Calculated properties

## NH₂/NH-terminated β-Si₃N₄(0001) (6.0 and 6.0 nm⁻², respectively), reaction N-H* + GeMe4 → N-GeMe3* + CH4 (first ligand exchange), simulation box cross-sectional area: 1.50 nm2
r2SCAN+rVV10 results
final-state Ge–N bond length (new bond): 1.84 Å

## otherwise clean InN(10-10), reaction GeH4(g) + NH2* → NH(GeH3)* + H2(g) (exchange with a surface group; the two bonds swap partners) at a surface In atom, a neighbouring N bears H, 1.61 nm² cell
r2SCAN+rVV10 results
remark: the surface rearranged as it relaxed
bond distance of the new Ge-N bond in the product state: 1.80 Å